We ran HSE06 on neutral v$_\text{As}$ in ordered ScP$_{0.5}$As$_{0.5}$ in R-3m, no. 166 (supercell size: 28 atoms, reference: pure elements) (remark: doubtful: it includes the strain energy of another functional's geometry) and found that its defect formation enthalpy ΔH$_{f}$ is 3.14 eV. When neutral v$_\text{Ca}$ in Ca$_{2}$SnBi$_{4}$ in I4/mmm, no. 139 (supercell size: 28 atoms, reference: pure elements) is calculated with r²SCAN+D3(BJ)+SOC (remark: doubtful: it includes the strain energy of another functional's geometry), the defect formation enthalpy ΔH$_{f}$ is 2.33 eV. We ran LDA on a neutral S vacancy (site 2 of 5) in Pb7S5SeTe in Imm2 (28-atom cell, from the pure elements) (remark: doubtful: it includes the strain energy of another functional's geometry) and found that its defect formation enthalpy ΔH$_{f}$ is 2.65 eV. We ran LDA on neutral O$_\text{i}$ in ordered In$_{0.4}$Al$_{0.6}$N in I-4m2, no. 119 (supercell size: 50 atoms, reference: pure elements) (remark: doubtful: it includes the strain energy of another functional's geometry) and found that its defect formation enthalpy ΔH$_{f}$ is -0.15 eV. We ran MACE-MPA-0 (machine-learned potential) on neutral v$_\text{Zn}$ in LaSc$_{2}$Zn in P4/mmm, no. 123 (supercell size: 32 atoms, reference: pure elements) and found that its defect formation enthalpy ΔH$_{f}$ is 1.53 eV. We ran MACE-MPA-0 (machine-learned potential) on neutral Mg$_\text{Sc}$ (site 2 of 2) in MgSc$_{4}$Ag$_{5}$ in P4/mmm, no. 123 (supercell size: 40 atoms, reference: pure elements) and found that its defect formation enthalpy ΔH$_{f}$ is 0.11 eV. When neutral Sn$_\text{Zn}$ in SnZnSe$_{2}$ in Pmmn, no. 59 (supercell size: 32 atoms, reference: pure elements) is calculated with LDA (remark: doubtful: it includes the strain energy of another functional's geometry), the defect formation enthalpy ΔH$_{f}$ is 0.79 eV. We ran r2SCAN on neutral v$_\text{O}$ (site 3 of 3) in LaTeO$_{4}$F in C2/m, no. 12 (supercell size: 28 atoms, reference: pure elements) and found that its defect formation enthalpy ΔH$_{f}$ is 1.16 eV.